r2SCAN+rVV10 gives C10H8N6O7 (space group P-1) an electron occupation of the 2p subshell per nitrogen atom of 2.7 and a N 2p-band center vs. VBM (occupied states) of -6.26 eV.
r²SCAN gives Ti$_{3}$NbC$_{2}$As$_{2}$ (space group P3m1, #156) an elastic stiffness C11 of 267 GPa, an elastic stiffness C12 of 141 GPa, an elastic stiffness C13 of 140 GPa, an elastic stiffness C33 of 329 GPa, an elastic stiffness C44 of 167 GPa and an elastic stiffness C14 of -7.3 GPa.
r²SCAN predicts that K$_{5}$RhO$_{4}$F$_{2}$ (space group Amm2, #38) has a nearest-neighbour Rh–O distance of 1.82 angstrom, a nearest-neighbour K–O distance of 2.57 angstrom and a nearest-neighbour K–F distance of 2.60 angstrom.
r2SCAN shifted to the HSE06 gap predicts that BiSb3O9 (space group P21/m) has a threshold energy for direct absorption of 1 per micrometer of 4.07 eV, a computed onset energy in excess of the band gap E$_{g}$ of 0.39 eV, a threshold energy for direct absorption of 10 per micrometer of 4.30 eV, a direct absorption coefficient at 589 nm of 0.00 per μm and a photovoltaic efficiency limit of a 0.5 μm film from direct optical transitions of 0.1 %.
r²SCAN predicts that Mg$_{2}$RhZn$_{6}$ (space group P-3m1, #164) has a spectral position of the reflectivity minimum of 520 nm and a reflectance at the dip of 62 %.
r²SCAN gives SrFe$_{3}$Ge$_{2}$ (space group P6$_{3}$/mmc, #194) a magnetization M of 0.0 μB per atom.
r²SCAN gives CuAgAuAl (space group F-43m, #216) an elastic stiffness C11 of 147 GPa, an elastic stiffness C12 of 136 GPa and an elastic stiffness C44 of 75.8 GPa.
r2SCAN+rVV10 predicts that Sn$_{2}$Te$_{3}$ (space group P-1, #2) has an elastic stiffness C11 of 28.5 GPa, an elastic stiffness C12 of 4.4 GPa, an elastic stiffness C13 of 11.0 GPa, an elastic stiffness C22 of 34.1 GPa, an elastic stiffness C23 of 10.3 GPa and an elastic stiffness C33 of 51.3 GPa.
r²SCAN gives HgZn$_{2}$PuO$_{6}$ (space group P1, #1) an n-type DOS effective mass of 4.4 m0, an effective density of states for electrons at T = 300 K of 2.3e+20 cm⁻³, a CB1–CB2 separation within the CBM spin channel of 0.05 eV, an E$_{CBM}$(opposite spin) − E$_{CBM}$ of 0.66 eV, a valence-band hole effective mass of 5.4 m0 and a m*$_{DOS}$,h of 5.1 m0.
r2SCAN + spin-orbit coupling gives TlBa$_{2}$YO$_{5}$ (space group Cmc2$_{1}$, #36) a spin-splitting energy ΔE (VB) of 0.00 meV, a spin-orbit-induced spin splitting in the conduction band of 0.00 meV and a conduction band spin splitting parameter α$_{c}$ of 0.08 eV Å.
r²SCAN predicts that Ti2Co3Ga2 (space group R-3m) has a magnetization M of 0.0 μB per atom.
r²SCAN predicts that Ba$_{8}$Ag$_{5}$Au (space group I-4, #82) has a mean atomic volume of 39 Å³ per atom.
r²SCAN predicts that Cu2Al (space group Cmcm) has a main component V$_{zz}$ of the EFG tensor at Cu of -1.06 ×10²¹ V/m², a η$_{Q}$(Cu) of 0.12, an abs(C$_{Q}$) for Cu of 5.61 MHz, a max. NQR freq. (Cu) of 2.81 MHz, a main component V$_{zz}$ of the EFG tensor at Al of -0.41 ×10²¹ V/m² and a η$_{Q}$(Al) of 0.27.
r²SCAN gives Ru$_{3}$Pt$_{5}$ (space group P4/mmm, #123) an unscreened Drude ħω_p of 6.51 eV, a minimum Drude plasma frequency over polarization directions of 5.02 eV, a Q$_{LSP}$ (−ε′/ε″) at 633 nm of 0.79, an α$_{s}$ (opaque sample) of 20 %, a visible light transmittance of a 10 nm film of 11 % and a spectral width of the hyperbolic regime of 0.00 eV.
r2SCAN+rVV10 gives C$_{4}$H$_{8}$AgNO$_{3}$S$_{2}$ (space group P2$_{1}$/c, #14) a hole effective mass along a of 1.4 m0, a hole effective mass m$_{h}$* normal to the (001) plane of 5.8 m0 and a hole effective mass along b of 16 m0.
r²SCAN predicts that Sr$_{2}$Pt$_{4}$ZnAs$_{3}$ (space group P-4m2, #115) has a nearest-neighbour Pt–As distance of 2.51 angstrom, a nearest-neighbour Pt–Zn distance of 2.53 angstrom and a nearest-neighbour Sr–Zn distance of 3.33 angstrom.
r²SCAN predicts that Mg$_{6}$Pd$_{2}$In (space group Immm, #71) has a CIE L* of 91, a CIELAB a* of 0.00, a CIE 1976 b* coordinate of 3 and a CIELAB chroma C* of 3.
r2SCAN+U shifted to the HSE06 gap gives MnFe$_{3}$(PO$_{4}$)$_{4}$ (space group Pmn2$_{1}$, #31) an index of refraction for a-polarized light (589 nm) of 1.88, a real part of the refractive index for E ∥ b at 589 nm of 1.88 and a refractive index n$_{c}$ at 589 nm of 1.95.
r2SCAN+rVV10 gives C$_{11}$H$_{18}$Cl$_{3}$N$_{2}$NbO$_{2}$ (space group P-1, #2) an E(VB) − E(VB−1) of 0.00 eV.
r2SCAN+rVV10 gives C$_{9}$H$_{14}$ClN$_{3}$O$_{3}$ (space group P2$_{1}$, #4) a m$_{h}$* (12° from c) of 4.8 m0, a hole effective mass along b of 11 m0 and a hole mass 12° off the bc-plane normal of 24 m0.
r2SCAN+U predicts that K$_{2}$Na$_{2}$NpO$_{4}$ (space group C2/m, #12) has a mean atoms-in-molecules (AIM) basin volume for K of 20.6 Å3, a mean atoms-in-molecules (AIM) basin volume for Na of 9.4 Å3, a mean atoms-in-molecules (AIM) basin volume for Np of 17.4 Å3 and a mean atoms-in-molecules (AIM) basin volume for O of 18.7 Å3.
r2SCAN+rVV10 gives Rb$_{4}$EuBr$_{6}$ (space group R-3c, #167) a main component V$_{zz}$ of the EFG tensor at Eu of -0.26 ×10²¹ V/m², a η$_{Q}$(Eu) of 0.00, an abs(C$_{Q}$) for Eu of 5.77 MHz, a max. NQR freq. (Eu) of 1.73 MHz, a main component V$_{zz}$ of the EFG tensor at Br of 2.49 ×10²¹ V/m² and a η$_{Q}$(Br) of 0.95.
r²SCAN gives TaCo4Al3 (space group I4/mmm) a Bader partial charge averaged over Ta sites of 1.09 e, a Bader partial charge averaged over Co sites of -1.68 e and a Bader partial charge averaged over Al sites of 1.88 e.
r2SCAN+rVV10 gives C12H12Ho2N2O16 (space group P-1) an electron occupation of the 2p subshell per nitrogen atom of 3.1, a N 2p-band center vs. VBM (occupied states) of -4.55 eV, an electron occupation of the 1s subshell per hydrogen atom of 0.5, a H 1s-band center vs. VBM (occupied states) of -5.37 eV, an electron occupation of the 5d subshell per holmium atom of 1.2 and a Ho 5d-band center vs. VBM (occupied states) of -4.29 eV.